| compound | space group | system | method | result |
|---|---|---|---|---|
| Mg3ZnN | Pm-3m, No. 221 | - | DFT-PBEsol | bulk modulus K 75 GPa |
| Rb2KTlBr4 | P2/m, No. 10 | Te at the Br position (next to 2 K, 3 Rb and 1 Tl), 1 out of 16 | DFT-HSE06 | substitutional energy 2.88 eV |